DFT results

## Al2Ti (space group Cmmm), Al vacancy, the 4j Al site, with the a axis shorter than b
r2SCAN + defect scattering theory results
remark: not checked against measurements
direction-averaged residual resistivity per atomic percent in the dilute limit: 28.5 μΩ cm per at.%
specific residual resistivity along the a axis (dilute limit): 18.3 μΩ cm per at.%
dρ_0,b/dc (c → 0): 25.2 μΩ cm per at.%
c-axis residual resistivity per atomic percent in the dilute limit: 42.1 μΩ cm per at.%

## Al3Ti (space group I4/mmm), interstitial Ti, Ti-Al dumbbell on Al's site, oriented about ⟨001⟩, D022 structure
PBEsol + dilute-defect thermodynamics results
remark: not checked against measurements
apparent defect formation energy at 300 °C, stoichiometric composition: 4.61 eV
effective formation energy at 300 °C with 0.2 at.% excess Al: 5.56 eV
effective formation energy at 300 °C with 0.2 at.% excess Ti: 3.65 eV